Simulation summary

When Li2Au2SeS in C2/m (2 + 2 superlattice) is calculated with rSCAN, the effective mass of electrons is 0.44 m0.

When As2 C1 K2 in C2/m, No. 12 is calculated with PBEsol (remark: doubtful), the effective mass of electrons is 1.21 m0.

When Ag2 Br1 Cl2 Cs1 in Cmcm, No. 63 is calculated with PBEsol, the effective mass of electrons is 0.38 m0.

We ran optPBE-vdW on Ba2H2O2BrCl in P3m1 (2 + 2 superlattice) and found that its effective mass of electrons is 0.41 m0.